| compound | space group | system | theory | remark | result |
|---|---|---|---|---|---|
| initially bare Si(111), with adatoms and rest atoms (2×2), after adsorbing 19.5 F per nm² | - | removal of one surface atom as SiF3(g), 1.53 nm² cell | rev-vdW-DF2//r2SCAN+rVV10 | not checked against measurements; a rebuilt layer, which a real surface needn't reach; an upper bound | removal energy (at the easiest site found, with any ligands taken from the surface) 2.96 eV |
| the gas-phase ligand exchange Ni(tmeda)Cl2 + SiH3N(CH3)2 → Ni(N(CH3)2)(tmeda)Cl + SiH3Cl | - | tmeda: tetramethylethylenediamine | PW6B95-D3(BJ)//ωB97X-D3(BJ) | not checked against measurements | reaction enthalpy at 298 K 106.8 kJ/mol |
| AuAl | P21/m | O at a vacancy of Au near Au on Al's site, replacing one 2e Al atom whose nearest neighbor is Au at 2.59 Å, cell with β = 92° | DFT (PBEsol) | not checked against measurements | formation energy relative to that of interstitial O next to a vacancy of Al, vacancy on the 2e Al site whose nearest neighbor is Au at 2.59 Å -1.29 eV |
| hydroxylated bixbyite In2O3(111), with 3.4 bridging OH per nm² | - | reaction O-H* + O-InCl2* → (O)2InCl* + HCl (later ligand exchange; following O-H* + InCl3 → O-InCl2* + HCl; the grafted In is bonded to one O and one OH of the surface), 1.78 nm² cell | r2SCAN+rVV10 | - | zero-point correction to the activation barrier -0.13 eV; zero-point correction to the reaction energy (to the separated products) -0.16 eV |
| monoclinic Ga2O3 | - | P atom occupying an O lattice site (PO), charge -1, at a 3-fold site of O, Cs symmetry, atom: the defect's P, with 5 Ga as neighbours | RPBE at r2SCAN's lattice | - | single-atom (Einstein) wavenumber (stiffest axis, with all other atoms held) 467 cm-1 |
| gaseous Lu(OH)2 | - | name: dihydroxolutetium | binary-encounter-Bethe (BEB) theory on G0W0 levels//ωB97X-D3(BJ) | not checked against measurements | total electron-impact ionization cross section at 8 eV 0.445 Å²; total electron-impact ionization cross section at 10 eV 0.897 Å²; total electron-impact ionization cross section at 12 eV 1.40 Å²; total electron-impact ionization cross section at 15 eV 2.53 Å²; total electron-impact ionization cross section at 20 eV 4.17 Å²; total electron-impact ionization cross section at 30 eV 6.18 Å² |
| Ni2Si | #62 | random distribution of Ni on the Si sublattice, defects on 6.2 out of 100 sites in the crystal or 19% of silicon positions, ferromagnetic start, no atomic motion, orientational average, majority and minority spins conducting in parallel | LDA + Kubo-Greenwood on PBEsol geometries | spin mixing could raise it | residual resistivity 77.9 μΩ cm; residual resistivity per defect concentration 12 μΩ cm per % of sites |
| the reaction AlH3(N(CH3)3)* → AlH3* + N(CH3)3* on Al-terminated RuAl(100) precovered with 2.5 (EtCp) per nm² | - | 1.61 nm² cell | harmonic transition-state theory on rev-vdW-DF2 | this method missed its lab check on clean surfaces' barriers; the barrier may be too high, as the path starts above the reactants' lowest state; the layer rearranges into a higher form than its reference, and a lower one may exist; the search may have missed a lower arrangement of the layer; any barrier to entering the layer is left out; only an estimate, as no saddle converged; may be too fast, as any rise to the separated fragments isn't counted | log10 of the reaction probability per collision from the gas (300 °C, if the layer doesn't block it) 0.0 |
| gaseous ZrCl3(O2CH) | - | name: trichloro(formato)zirconium | binary-encounter-Bethe (BEB) theory on G0W0 levels//ωB97X-D3(BJ) | not checked against measurements | total electron-impact ionization cross section at 100 eV 18.3 Å²; total electron-impact ionization cross section at 200 eV 14.7 Å²; total electron-impact ionization cross section at 500 eV 8.70 Å²; total electron-impact ionization cross section at 1000 eV 5.29 Å² |
| Sc,Cl-codoped monoclinic ZrO2 (P21/c) with Sc on 6.25% of cation sites and Cl on 3.12% of anion sites | - | relaxed lattice parameters and positions (zero stress), one Zr30Sc2O62Cl2 SQS, no configurational averaging | DFT (PBEsol) | not checked against measurements | calculated band gap (counting any defect levels) 3.57 eV |
| (Mg, Ge)-codoped w-AlN with Mg on 8.33% and Ge on 8.33% of cation sites | - | zero stress, single Al40Mg4Ge4N48 SQS, homogeneous polarization switching via the nonpolar h-BN-like phase | DFT (r2SCAN) | not checked against measurements | switching barrier 237.4 meV per formula unit; energy of the reversed state relative to the start, with the dopants left in place 2.2 meV per formula unit; spontaneous polarization (half the charge switched along c) 133.8 μC/cm² |
| NH2NH adsorbed on PF3-precovered Ir(111) with 2.9 PF3 per nm² | - | surface cell area 1.03 nm² | r2SCAN+rVV10//rev-vdW-DF2 | the same calculation in rev-vdW-DF2 missed its lab check on clean surfaces | formation energy (against NH3(g) and H2(g)) 0.34 eV; change in adsorption energy from the clean surface (positive if weaker) 0.07 eV |
| PH3 adsorbed on bare Ge(111), with adatoms and rest atoms (2×2) | - | coverage 0.60 per nm², intact | r2SCAN+rVV10 | this method missed its lab check | adsorption energy (negative if bound) -0.34 eV |
| GaP | #216 | Si_Ga at the Ga core of the 30° Shockley partial dislocation, Burgers vector 1/6⟨112⟩, line along ⟨110⟩, glide plane (111), core structure: glide set, with its core atoms paired along the line, one defect per 15.4 Å of line | DFT (r2SCAN) | - | distance from Si to its nearest atom (at the core, charge +1) 2.25 Å; Löwdin charge of Si (at the core, charge +1) 0.31 e; distance of its best site from the core's centre (charge +1) 0.8 Å; excess Voronoi volume of its best site in the clean core (charge +1) 1.9 % |
| Ru2Al3 | #139 | unsupported (001) film with a thickness of 2.86 nm, made, 20 atomic planes, both surfaces ending in Al 1.26 Å above the adjacent Ru plane as cut, current in the [010] direction at 300 K, from atomic-sphere projections | DFT (r2SCAN) | - | share of the ballistic conductance carried by surface states (over 75% of their weight within 5 Å of the surface) 22 % |
| gas-phase reaction MgCp2(NCMe) → MgCp2 + MeCN | - | NCMe: acetonitrile | ωB97M-V//PBE0-D3(BJ) | not checked against measurements | Gibbs energy of reaction at 298 K and 1 bar -15 kJ/mol |
| initially bare tetragonal SrTiO3(001), SrO-ended, after replacing 7.4 O per nm² by S | - | 1.21 nm² surface cell | rev-vdW-DF2//r2SCAN+rVV10 | a rebuilt layer, which a real surface needn't reach | shift of the vacuum level from the unmodified surface (against the potential deep in the slab) 2.70 eV |
| HCO adsorbed on CH2CHCHCH2-precovered Mo(110) with 1.8 CH2CHCHCH2 per nm² | - | surface cell area 1.12 nm² | optB88-vdW//rev-vdW-DF2 | the same calculation in rev-vdW-DF2 missed its lab check on clean surfaces; the layer has a lower arrangement that the search missed | formation energy (against CH4(g), H2O(g) and H2(g)) 0.10 eV; change in adsorption energy from the clean surface (positive if weaker) -0.06 eV |
| amorphous oxide of In and Ga in the atomic ratio 1:1 | - | O atom (bonded to 1 In and 2 Ga; 2.89 Å from the defect) at an O vacancy holding one H (charge -1; as H on metal; the missing O was bonded to 3 In and 1 Ga; nearest metals Ga at 1.5 Å, In at 2.4 Å, In at 2.4 Å, In at 2.5 Å and Ga at 3.6 Å) | DFT (r2SCAN) | such values missed their lab check; a learned potential made the glass; it may ionize in a larger cell; metals trap two of the electrons, and in HSE06 such forms are almost never as stable as charge +1 | quadrupole coupling C_Q of ¹⁷O 4.58 MHz; field-gradient asymmetry η 0.54 |
| a bilayer of GaSe-type GaInS2 (S-Ga-In-S from the bottom) on PtSe2 in AbC BaaB stacking | - | sites lettered from the bottom, anions in capitals, strained to a common lattice | optB86b-vdW | not checked against measurements | electrostatic potential step (vacuum above minus below) -322.0 mV; interlayer shear mode of rigid layers 15.9 cm-1; interlayer breathing mode of rigid layers 26.6 cm-1 |
| reaction CoCp2(g) + 1/3 (CH3)2NNH2(g) → Co(s) + 2 CpH(g) + 2/3 HCN(g) | - | - | ωB97M(2) with measured sublimation enthalpies | the same calculation in ωB97M-V missed its lab check | reaction enthalpy at 298 K 1.63 eV |
| O interstitial near the amorphous Al2O3/amorphous SiO2 interface | - | depth of 2.0 Å in amorphous Al2O3 from interface 1, 3 Al neighbor(s) in charge state +2, 4 Al neighbor(s) in charge state -2 | hybrid DFT (HSE06) | one site in one model; the defect moves or rebonds away from this site | net spin moment (charge state 0) 0.00 μB; length of the O atom's shortest bond, to Al (charge state 0) 1.736 Å; intrinsic atomic orbital (IAO) charge of the O atom (charge state 0) -0.90 e |
| ZrN | #225 | vacancy-assisted Fe migration, N sublattice, paired with V_N, rich limits at the elemental references or the onset of spontaneous vacancy formation, other compounds not considered | DFT (r2SCAN) | this method missed its lab check; diffusion in real samples may be far faster | activation energy of diffusion with equilibrium vacancies (Zr-rich) 2.79 eV; activation energy of diffusion with equilibrium vacancies (N-rich) 5.00 eV |
| a shorted capacitor of polar (Pca21) Hf0.5Zr0.5O2 (001) between Ti-ended TiN(111) electrodes | - | 8 cation planes thick, ordered alloy, rock-salt TiN strained to fit the film, abrupt single-domain model, polarization counted from cubic fluorite, with 1 O removed for each outermost cation at its top interface, polarized toward the top interface | LDA on r2SCAN+rVV10 geometries | not checked against measurements; a band edge is near the Fermi level in r2SCAN+rVV10, so carriers may spill into the film; electrons in the film probably pin an interface's barrier; the reference film became distorted at an interface | shift of the top interface's electron barrier from the stoichiometric interface's -0.14 eV |
| O vacancy with added 2 F near the interface of SiO2 on the polar faces of 4H-SiC | - | d = 0.7 Å into a-SiO2 from interface 2, 4H-SiC(000-1) C face / a-SiO2 | hybrid DFT (HSE06) | one site in one model; a metastable level; its depth differs with its charge; this method missed its lab check | transition level above valence band of 4H-SiC (0/-1) 2.69 eV; transition level above valence band of 4H-SiC (-1/-2) 2.49 eV |
| gaseous CrOBr3 | - | name: tribromooxochromium | G0W0@ωB97X-D3(BJ)//ωB97X-D3(BJ) | not checked against measurements | binding energy of occupied level 1 (counted from the highest, with levels of like energy grouped) 10.2 eV; binding energy of occupied level 2 (counted from the highest, with levels of like energy grouped) 10.5 eV; binding energy of occupied level 3 (counted from the highest, with levels of like energy grouped) 10.6 eV; binding energy of occupied level 4 (counted from the highest, with levels of like energy grouped) 10.8 eV; binding energy of occupied level 5 (counted from the highest, with levels of like energy grouped) 11.1 eV; binding energy of occupied level 6 (counted from the highest, with levels of like energy grouped) 12.0 eV |
| clean (0001)-oriented α-Al2O3 surface | - | Si atom (bonded to 2 H, and to O and Al of the surface) of intact adsorbed SiH2, coverage 0.73 × 10¹⁴ cm⁻² | PBEsol ΔSCF on r2SCAN+rVV10 geometries | its lab check passed, but had no case like this; at best metastable, as a reacted form is lower | core-level Si 2p3/2 binding energy (from the vacuum level of the adsorbate-free surface, calibrated to one measured line) 105.40 eV |
| gaseous ZrCp2Cl | - | name: chlorobis(cyclopentadienyl)zirconium | G0W0@ωB97X-D3(BJ)//ωB97X-D3(BJ) | not checked against measurements | binding energy of occupied level 7 (counted from the highest, with levels of like energy grouped) 11.3 eV; binding energy of occupied level 8 (counted from the highest, with levels of like energy grouped) 13.1 eV; binding energy of occupied level 9 (counted from the highest, with levels of like energy grouped) 13.3 eV; binding energy of occupied level 10 (counted from the highest, with levels of like energy grouped) 13.8 eV; binding energy of occupied level 11 (counted from the highest, with levels of like energy grouped) 14.0 eV; binding energy of occupied level 12 (counted from the highest, with levels of like energy grouped) 17.7 eV |
| surface reaction SiHCl3* → SiCl3* + H* on silicon-terminated NiSi2(111) precovered with 5.2 CH2CHCH2/nm² | - | surface cell area 1.15 nm² | harmonic transition-state theory on optB88-vdW//rev-vdW-DF2 | the same calculation in rev-vdW-DF2 missed its lab check on clean surfaces' barriers; the surface itself rearranges; the layer has a lower arrangement that the search missed; the search may have missed a lower arrangement of the layer; no saddle was found on the path; may be too fast, as any rise to the separated fragments isn't counted | log10 of the forward rate constant in s⁻¹ (200 °C) 4.1; log10 of the forward rate constant in s⁻¹ (300 °C) 5.8; log10 of the forward rate constant in s⁻¹ (400 °C) 7.0 |
| C | #227 | substitutional V solute on the C site at a coherent (111) twin boundary, charge state +1 | DFT (r2SCAN) | the charge may not stay on the guest | Bader charge of V (on the site nearest the fault plane) 1.54 e; distance from V to its nearest atom (on the site nearest the fault plane) 1.779 Å; Bader charge of V (far from the fault) 1.50 e; distance from V to its nearest atom (far from the fault) 1.756 Å |
| O interstitial near the interface between Al2O3 and Ga-terminated GaAs(001) | - | 2.4 Å into the GaAs from interface 2, the lower cation-terminated (001) face of GaAs against Al2O3, bonded to 1 As + 1 Ga at charge 0, bonded to 4 Ga at charge -2 | DFT (r2SCAN) | one site in one model; its depth differs with its charge; the same calculation in HSE06 missed its lab check | effective correlation energy U (charge -1) -2.35 eV |
| the reaction Si2H6* + Cl* → SiH3SiH2* + HCl* on Si-terminated Mo3Si(110) precovered with 8.9 Cl per nm² | - | 1.35 nm² cell | rev-vdW-DF2 | the barrier may be too high, as the path starts above the reactants' lowest state; the surface itself rearranges; the layer rearranges into a higher form than its reference, and a lower one may exist | Si-H distance in the transition state (breaking bond) 1.94 Å; H-Cl distance in the transition state (forming bond) 1.51 Å; magnitude of the transition state's imaginary frequency (rigid slab) 413 cm-1; net Bader charge on the adsorbate in the transition state -0.09 e; zero-point correction to the forward barrier -0.09 eV |